DFT results

In3PAsSb (P3m1) by PET-MAD-S 1.6+D3(BJ) (machine-learned potential) -> elastic constant C44 21.75 GPa, Poisson's ratio (Hill average) 0.310, Vickers hardness (empirical estimate) 3.614 GPa, longitudinal speed of sound in a polycrystal 3.996 km/s, transverse speed of sound in a polycrystal 2.096 km/s, elastic Debye temperature 227.0 K
ordered FeSn0.5Ge0.5 (P-6m2) by PET-OMat-S (machine-learned potential) -> elastic constant C44 48.41 GPa
ordered In0.5AlGa0.5O3 (R3) by MACE-MPA-0+D3(BJ) (machine-learned potential) -> elastic constant C44 93.69 GPa, highest zone-centre vibration of the computed cell 685.7 cm⁻¹, energy of mixing from InAl3O6 and InGa3O6 in the R3 structure 9.318 meV/atom, Poisson's ratio (Hill average) 0.290, longitudinal speed of sound in a polycrystal 7.786 km/s, transverse speed of sound in a polycrystal 4.234 km/s
ordered CdGe0.5Si0.5O3 (R3) by GGA-PBEsol -> elastic constant C44 36.41 GPa, highest zone-centre vibration of the computed cell 715.4 cm⁻¹, Poisson's ratio (Hill average) 0.345, longitudinal speed of sound in a polycrystal 6.328 km/s, transverse speed of sound in a polycrystal 3.079 km/s, elastic Debye temperature 464.4 K
ordered In0.5Al0.5Te (P-6m2) by PET-OMat-S+D3(BJ) (machine-learned potential) -> elastic constant C44 10.51 GPa, highest zone-centre vibration of the computed cell 422.4 cm⁻¹, Poisson's ratio (Hill average) 0.264
YSc2InN4 (I4/mmm) by PET-MAD-S 1.6 (machine-learned potential) -> elastic constant C44 127.2 GPa, Poisson's ratio (Hill average) 0.225, longitudinal speed of sound in a polycrystal 7.731 km/s, transverse speed of sound in a polycrystal 4.607 km/s, elastic Debye temperature 652.8 K
TaVWSi6 (I4mm) by MACE-MPA-0 (machine-learned potential) -> elastic constant C44 147.8 GPa, Poisson's ratio (Hill average) 0.242, longitudinal speed of sound in a polycrystal 7.219 km/s, transverse speed of sound in a polycrystal 4.211 km/s, elastic Debye temperature 582.7 K
ScIn3O6 (R3) by GGA-PBEsol -> elastic constant C44 65.68 GPa, Poisson's ratio (Hill average) 0.328, longitudinal speed of sound in a polycrystal 6.346 km/s, transverse speed of sound in a polycrystal 3.210 km/s, elastic Debye temperature 461.6 K
CuPt-ordered InAlP2 (R3m) by PBE+D3(BJ) -> elastic constant C44 33.36 GPa
Cd2PI (P3m1) by GGA-PBEsol -> elastic constant C44 1.67 GPa
TiMoC (P3m1) by PET-OMat-S (machine-learned potential) -> elastic constant C44 65.49 GPa, Poisson's ratio (Hill average) 0.317, longitudinal speed of sound in a polycrystal 6.934 km/s, transverse speed of sound in a polycrystal 3.591 km/s, elastic Debye temperature 513.2 K
zinc zirconate (R3c) by MACE-MPA-0+D3(BJ) (machine-learned potential) -> elastic constant C44 60.93 GPa, Poisson's ratio (Hill average) 0.327, longitudinal speed of sound in a polycrystal 6.598 km/s, transverse speed of sound in a polycrystal 3.344 km/s, elastic Debye temperature 487.8 K